DFT results

At the DFT (r2SCAN) level, Zr8N5 in P-4m2 shows a mass density of 6.82 g/cm³, a formation energy with respect to competing phases of 31 meV per atom, a cohesive energy of 6.87 eV per atom and a N(EF) of 0.44 per eV per atom. At the DFT (r2SCAN) level, La9Co2Sn3 in P-3m1 shows a mass density of 6.70 g/cm³, a formation energy with respect to competing phases of 28 meV per atom, a cohesive energy of 4.39 eV per atom and a N(EF) of 0.74 per eV per atom.